formula & space group & case & functional & remark & highest Γ-point phonon frequency [cm-1] \\
\hline
Ag$_5$Hg$_4$ & I4/mmm, No. 139 & - & SevenNet-0 (machine-learned potential) & without LO-TO splitting & 102 \\
As$_2$Ga$_6$InP$_5$ & R3m, No. 160 & - & MACE-MPA-0 (machine-learned potential) & without LO-TO splitting & 354 \\
CCo$_2$MgRh & P4/mmm, No. 123 & - & SevenNet-0 (machine-learned potential) & without LO-TO splitting & 529 \\
Cl$_6$GaSb & R$\bar{3}$, No. 148 & - & SevenNet-0 (machine-learned potential) & without LO-TO splitting & 290 \\
C24H12B2N4S4 & P-1 & at 1.5 GPa & rVV10 & without LO-TO splitting & 3147 \\
C$_{10}$HgMn$_2$O$_{10}$ & P$\bar{1}$, No. 2 & under biaxial strain of +1.5% in the (010) plane & r2SCAN+rVV10 & without LO-TO splitting & 2129 \\
Hg2GeTe4 & I-4 & - & MACE-MPA-0 (machine-learned potential) & without LO-TO splitting & 182 \\
SnBe3S3Se & Pmm2 & - & PBEsol & without LO-TO splitting & 606 \\
SrPbLa2CoTe2O12 & R3 & - & MACE-MPA-0 (machine-learned potential) & without LO-TO splitting & 651 \\
ZrMoSi & I4/mmm & - & PBEsol & without LO-TO splitting & 361 \\
RbKCdO2 & I4mm & - & PBEsol+D3(BJ) & without LO-TO splitting & 636 \\
As$_2$S$_2$Se & R3m, No. 160 & - & PET-OMAD-S+D3(BJ) (machine-learned potential) & without LO-TO splitting & 304 \\